Computed values

- glassy Ga2O3, Ga atom (bonded to 5 O; 3.88 Å from the defect) at an O vacancy holding one H (charge +1; as H on metal; the missing O was bonded to 3 Ga; nearest metals Ga at 1.6 Å, Ga at 2.8 Å, Ga at 3.0 Å, Ga at 3.1 Å and Ga at 3.3 Å): HSE06 on r2SCAN geometries (remark: such values missed their lab check; a learned potential made the glass) quadrupole coupling C_Q of ⁷¹Ga -7.7 MHz
- amorphous Ga-Zn-O with Ga:Zn = 2:1, Ga atom (bonded to 4 O; 3.80 Å from the defect) at interstitial H (charge -1; as H on metal; nearest metals Zn at 1.6 Å, Ga at 1.9 Å, Ga at 2.9 Å, Ga at 2.9 Å and Ga at 3.0 Å): r2SCAN meta-GGA (remark: such values missed their lab check; a learned potential made the glass; usually not the lowest form at this charge) quadrupole coupling C_Q of ⁷¹Ga 17.8 MHz, field-gradient asymmetry η 0.15